DFT results

formula  symmetry  system  method  remark  result
unsupported 10-cation-layer (111) slab cleaved from ferroelectric o-Hf0.5Zr0.5O2 (Pca21)  -  c-axis polarization, plane-by-plane Hf/Zr alternation, 1 extra F⁻ on the + surface and as many F in place of O on the − surface per 45 Å² cell  one-shot HSE06 on r2SCAN+rVV10 orbitals and geometries  not checked against measurements; the k-mesh can miss a band edge  electron affinity (from the bulk band edge, polarization's positive face) 2.78 eV; electron affinity (from the bulk band edge, polarization's negative face) 1.95 eV
monoclinic HfO2  P21/c  pair made of a substitutional tungsten impurity at the hafnium site and a substitutional magnesium impurity at the hafnium site (WHf–MgHf), charge -2, spin 1, about C1 symmetry, nucleus: W with 7 O at 1.96 to 2.22 Å, part of the defect and with the most spin  PBEsol on HSE06 geometries  transition-metal guests' couplings missed their lab check; much of the isotropic part may be the PAW potential's error; the PAW potential made test molecules' isotropic parts too large; the orbital term is left out, and may be large; the isotropic part lacks core polarization  isotropic ¹⁸³W hyperfine coupling a -106 MHz
α-cristobalite SiO2(101) with 4.9 Q³ silanols/nm²  -  C atom (in C8H19HfN2O2; bonded to 3 H and C; C-C 1.53 Å; one of 2 alike) of the adsorbed product of the step O-Hf(NEtMe)3* + AcOH → O-Hf(NEtMe)2(OAc)* + HNEtMe (earlier: Hf(NEtMe)4 binds at O-H and loses NEtMe as HNEtMe), adsorption density 0.61 nm⁻²  r2SCAN+rVV10  the product may have lower forms  bond length C-H 1.09 Å; height above the adsorbate-free surface's top heavy atom 1.8 Å
aqueous wet-etch step in which water, with help from NH3, breaks the Si-C bond of the low-k OSG model Si(OSiH3)(OH)2-CH3  -  3 extra explicit H2O, [etchant] = 1 M, associative pathway  LC-ωPBE-D3(BJ)/SMD//B3LYP-D4  this method missed its lab check; the change with temperature is unreliable  log10 of the Eyring rate per bond in s⁻¹ (80 °C, 1 mol/L of etchant) -12.3
Si(111), with one CH3 on each top Si atom  -  surface C atom (bonded to 3 H, and to C of the adsorbate; 2.5 Å above the adsorbate-free surface's top heavy atom) beside reacted C2H4 (turned into C3H7 (with CH3 from the slab, on Si)), coverage 0.87 per nm²  PBEsol ΔSCF on r2SCAN+rVV10 geometries  other products may be lower  core-level C 1s binding energy (from the vacuum level of the adsorbate-free surface, calibrated to one measured line) 289.25 eV
amorphous phase of In-Ga-Zn-O with 1:2:1 cation stoichiometry  -  O atom (neighbours Ga at 1.81 Å (which has 4 O), Ga at 1.86 Å (4 O)), pristine structure from quench run 8  LAK ΔSCF on r2SCAN geometries  not checked against measurements; a learned potential made the glass  core-level O 1s binding-energy shift (relative to its element's mean in the defect-free film) 0.32 eV
reaction Ru(dmbd)(CO)3* → Ru(CH3C(CH)C(CH2)CH3)(CO)3* + H* on Al/Ru-terminated RuAl(110)  -  dmbd: 2,3-dimethylbutadiene  harmonic transition-state theory on r2SCAN+rVV10//rev-vdW-DF2  the same calculation in rev-vdW-DF2 missed its lab check on barriers; the slab's lower magnetic state isn't used  log10 of the forward rate constant in s⁻¹ (200 °C) 11.5; log10 of the forward rate constant in s⁻¹ (300 °C) 11.9; log10 of the forward rate constant in s⁻¹ (400 °C) 12.1; log10 of the backward rate constant in s⁻¹ (300 °C, per site at unit coverages) 0.7; log10 of the reaction probability per collision from the gas (300 °C) 0.0
amorphous In-Ga-Zn oxide (In:Ga:Zn = 5:1:6)  -  Zn atom (bonded to 5 O; 3.54 Å from the defect) at interstitial H (charge -1; as H on metal; nearest metals Zn at 1.7 Å, In at 1.9 Å, Zn at 2.2 Å, Zn at 3.3 Å and Zn at 3.3 Å)  HSE06 on r2SCAN geometries  such values missed their lab check; a learned potential made the glass; usually not the lowest form at this charge  quadrupole coupling C_Q of ⁶⁷Zn -9.0 MHz